DFT results

Compound; Symmetry; Functional; Result
Ga3Cr2V4N3; C2/c; DFT-r2SCAN; "spontaneous magnetization 0.22 T; spin polarization ratio at the Fermi level -26 %"
ZnZr2Sc; Immm; DFT-r2SCAN; "width of the hyperbolic region 0.00 eV; average interband ε₂ between 800 and 2500 nm 35"
IrTiP; P21/m; DFT-r2SCAN; "3d orbital population per Ti atom (occupied states) 3.0; centroid of the occupied Ti 3d PDOS (EF = 0) -2.55 eV; 5d orbital population per Ir atom (occupied states) 7.9; centroid of the occupied Ir 5d PDOS (EF = 0) -4.01 eV; 3p orbital population per P atom (occupied states) 3.7; centroid of the occupied P 3p PDOS (EF = 0) -5.80 eV"
C6H13N3O2S; P-1; r²SCAN+rVV10; ΔHf -0.3 eV atom⁻¹